First-principles data

## (101) surface of α-cristobalite SiO2 with a single-silanol density of 4.9 nm⁻², etch step (*O)3Si(SH) + H2O(g) → (*O)3Si(OH) + H2S(g) (H2O replacing SH), simulation cell of 1.63 nm²
HSE06-D3(BJ)//r2SCAN+rVV10 with a ωB97M-V cluster correction results
remark: not checked against measurements
E_ads = E(surface + reactant) − E(surface) − E(reactant): -0.73 eV
overall reaction energy (isolated reactants to isolated products): -0.47 eV
reaction energy from separated reactants to adsorbed products: -0.83 eV
desorption energy of the gas-phase product: 0.35 eV

## silicon (100)-(2×1) surface, dimer dangling bonds each saturated by one H, reaction Si-H* + Mo(NtBu)2(NMe2)2 → Si-Mo(NtBu)2(NMe2)* + HNMe2 (ligand exchange on a hydrogen-ended surface), A = 1.18 nm² per surface cell
RPBE//r2SCAN+rVV10 results
remark: not checked against measurements
adsorption energy before reaction, E(adsorbed) − E(separated): 0.63 eV
reaction energy ΔE, separated reactants → separated products: 0.44 eV